{"formula": "NbSn2S6", "sg": "R-3", "xc": "r²SCAN+rVV10+SOC", "density of states within about 0.2 eV of the Fermi level [states/eV per atom]": 0.252}
{"formula": "Ni4CoAl5", "sg": "P4/mmm", "xc": "r²SCAN", "density of states within about 0.2 eV of the Fermi level [states/eV per atom]": 0.445, "shear modulus (Hill average) [GPa]": 83.58, "Young's modulus (Hill average) [GPa]": 217.3, "elastic constant C11 [GPa]": 239.6, "elastic constant C12 [GPa]": 147.6, "elastic constant C13 [GPa]": 156.7}
{"formula": "CeNi2In", "sg": "Fm-3m", "xc": "GGA-PBEsol", "remark": "doubtful", "density of states within about 0.2 eV of the Fermi level [states/eV per atom]": 1.338}
{"formula": "Pd6BiAs", "sg": "R-3m", "case": "+1.5% uniaxial strain along [0001]", "xc": "BLYP", "density of states within about 0.2 eV of the Fermi level [states/eV per atom]": 0.621}
{"formula": "NdScSb", "sg": "I4/mmm", "xc": "HSE", "density of states within about 0.2 eV of the Fermi level [states/eV per atom]": 0.385, "spin polarisation near the Fermi level [%]": 63.43, "largest spin moment on one atom [μB]": 3.395}
{"formula": "discandium carbide", "sg": "P-3m1", "xc": "r²SCAN", "density of states within about 0.2 eV of the Fermi level [states/eV per atom]": 0.776, "mean Fermi velocity [10⁵ m/s]": 2.203}
{"formula": "Ta3NbO5", "sg": "Cm", "xc": "GGA-PBEsol", "density of states within about 0.2 eV of the Fermi level [states/eV per atom]": 0.284}
{"formula": "Ta3W", "sg": "Immm", "case": "+5.4% shear strain between [100] and [010]", "xc": "HSE12s+SOC", "density of states within about 0.2 eV of the Fermi level [states/eV per atom]": 0.799, "mean Fermi velocity [10⁵ m/s]": 5.046, "energy relative to the unstrained cell [meV/atom]": 10.94, "shear stress [GPa]": 3.666}